Computed values

At the transition-state theory on HSE06-D3(BJ)//r2SCAN+rVV10 level, the reaction Ru(tmm)(CO)2* + H2 → RuH(CO)2(tmm·H)* (and then RuC6H8O2 leaves to the gas) on AlN(0001), with NH2 on three in four of the top Al atoms and NH3 on the rest, carrying the product of Ru(tmm)(CO)3 → Ru(tmm)(CO)2* + CO (10 Pa gas pressure, 1.00 nm² cell) (remark: not checked against measurements; an upper limit; the polar slab has an unscreened field; the precursor's own reaction is doubtful; the saddle may be that of another motion) shows a log10(r_net / s⁻¹) per site at 150 °C, competing reactions neglected of -5.6, a log10(r_net / s⁻¹) per site at 250 °C, competing reactions neglected of -3.8, a log10(r_net / s⁻¹) per site at 350 °C, competing reactions neglected of -2.5 and a log10(r_net / s⁻¹) per site at 450 °C, competing reactions neglected of -1.6.
At the RPBE on r2SCAN+rVV10 geometries level, a short-circuited Ir(111)/HfO₂(111)/Ir(111) capacitor with the film in the ferroelectric Pca2_1 phase (6 cation monolayers, single-domain state, abrupt contacts to face-centred cubic Ir strained onto the film, P defined relative to centrosymmetric cubic fluorite) (remark: not checked against measurements) shows an Ez in the film (+z along the out-of-plane polarization) of 0.9 MV/cm.